Computed values

Crystal; System; Method; Remark; Thermochemical threshold Eth(0 K) [eV]
gas-phase dissociative ionization e⁻ + Se(iPr)Cl → SeCl + iPr⁺ + 2 e⁻; -; PBE0-D3(BJ)//ωB97X-D3(BJ); not checked against measurements; 9.84
gas-phase dissociative electron attachment e⁻ + SiCl3(StBu) → SiCl2(StBu)⁻ + Cl; -; PBE0-D3(BJ)//ωB97X-D3(BJ); not checked against measurements; 2.06
gas-phase dissociative ionization e⁻ + EtCOOH → CH3CH2CO2 + H⁺ + 2 e⁻; parent molecule: propionic acid; B2GP-PLYP-D3(BJ)//ωB97X-D3(BJ); this method's mean absolute error is over its lab check's limit; 18.20
gas-phase dissociative electron attachment e⁻ + SnCl2(py) → SnCl(py)⁻ + Cl; py: pyridine; r²SCAN-D4//ωB97X-D3(BJ); "not checked against measurements; a ground state's spin is unsure"; 3.06
reaction CHF2I(g) + e⁻ → CHFI(g) + F⁻(g); -; B2GP-PLYP-D3(BJ)//ωB97X-D3(BJ); not checked against measurements; 1.51
gas-phase dissociative electron attachment e⁻ + Ir(hfac)(C2H4) → Ir(hfac)⁻ + C2H4; hfac: hexafluoroacetylacetonato; r²SCAN-D4//ωB97X-D3(BJ); not checked against measurements; 0.72
gas-phase dissociative ionization e⁻ + GaMe2(nBu) → GaMe(nBu)⁺ + CH3 + 2 e⁻; -; r²SCAN-D4//ωB97X-D3(BJ); not checked against measurements; 8.59
electron ionization of gaseous In(SiH3)3 with neutral loss of In(SiH3)2 to leave SiH3⁺ and 2 free electrons; -; B2GP-PLYP-D3(BJ)//ωB97X-D3(BJ); not checked against measurements; 10.60